the Y-Rh-Au compound YRhAu2 [P4/mmm] was studied in LAK, where its density of states within about 0.2 eV of the Fermi level equals 0.172 states/eV per atom and its mean Fermi velocity equals 7.795 10⁵ m/s.